DFT results

## Nb2TaMo3 in P4mm, tetragonal
r2SCAN results
mean atomic volume: 16.7 Å³/atom

## MgCdSTe in R3m, rhombohedral
LDA results
mean atomic volume: 28.0 Å³/atom